[DFT-r2SCAN] CaCo2Pt10Sn3 (space group P4/mmm): magnetization M = 0.0 μB per atom
[r2SCAN+rVV10] La5Ga12 (space group R-3m): magnetization M = 0.0 μB per atom
[r2SCAN+rVV10] Ba2AuO3 (space group C2/m): magnetization M = 0.0 μB per atom
[DFT-r2SCAN] Ti3NbGaGe7 (space group C2): magnetization M = 0.0 μB per atom